| Crystal | Space group | Functional | Bulk modulus [GPa] | measured |
|---|---|---|---|---|
| tetragonal Cd₄TeSeS₂ | I4̄2m, tetragonal | r²SCAN+rVV10 | 55 | - |
| tetragonal YVO₄ | I4₁/amd, tetragonal | r²SCAN+rVV10 | 144 | bulk modulus 138 GPa |
| monoclinic Cu₂Ni₃O₅ | C2/m, monoclinic | r²SCAN+U | 187 | - |
| cubic CoNi₆Zn | Fm3̄m, cubic | PBEsol | 216 | - |
| monoclinic CaMg₃Hg₂Bi₄ | P2/m, monoclinic | r²SCAN+rVV10 | 41 | - |
| tetragonal Lu₂HSe | P4/nmm, tetragonal | r²SCAN | 75 | - |
| tetragonal Ta₃Be₁₆C₁₀ | P4/mmm, tetragonal | r²SCAN | 232 | - |
| MgFeCo2 | R3m | r²SCAN | 124 | - |
| rhombohedral Ho₈Ir₂₄B₅ | R3̄m, rhombohedral | r²SCAN | 238 | - |
| rhombohedral CdGaAsS | R3m, rhombohedral | r²SCAN | 66 | - |
| rhombohedral Mo₂O₃ | R3̄c, rhombohedral | r²SCAN+U | 185 | - |
| orthorhombic Ni₃(PO₄)₂ | Cmce, orthorhombic | r²SCAN+U | 168 | - |